According to r²SCAN-D4//ωB97X-D3(BJ), the reaction CoF(NH2)(g) → Co(NH2)(g) + F(g) (remark: not checked against measurements; an electronic state is unsure) has a bond dissociation energy at 0 K of 5.50 eV. According to r²SCAN-D4//ωB97X-D3(BJ), the gas-phase dissociation ZnCl2(SMe2) → ZnCl2 + Me2S (remark: not checked against measurements) has a bond dissociation energy at 0 K of 0.84 eV. At the PBE0-D3(BJ)//ωB97X-D3(BJ) level, gas-phase LaI2(OH) fragmentation yielding LaI2 and OH (remark: not checked against measurements) shows a bond dissociation energy at 0 K of 5.37 eV. According to B2GP-PLYP-D3(BJ)//ωB97X-D3(BJ), the gas-phase dissociation CoMe2 → CoMe + CH3 (remark: not checked against measurements; spin-contaminated; an electronic state is unsure) has a bond dissociation energy at 0 K of 2.44 eV. At the r²SCAN-D4//ωB97X-D3(BJ) level, the reaction MoH2F3(g) → MoH2F2(g) + F(g) (remark: not checked against measurements; a ground state's spin is unsure) shows a bond dissociation energy at 0 K of 4.50 eV. According to ωB97M-V//ωB97X-D3(BJ), the reaction SeO2(OH)(g) → SeO(OH)(g) + O(g) (remark: not checked against measurements) has a bond dissociation energy at 0 K of 2.43 eV. At the r²SCAN-D4//ωB97X-D3(BJ) level, gas-phase TaF5(AsH3) fragmentation yielding TaF5 and AsH3 (remark: not checked against measurements) shows a bond dissociation energy at 0 K of 0.41 eV. According to PBE0-D3(BJ)//ωB97X-D3(BJ), the gas-phase dissociation TiCl3(NEtMe) → TiCl2(NEtMe) + Cl (remark: not checked against measurements) has a bond dissociation energy at 0 K of 4.11 eV.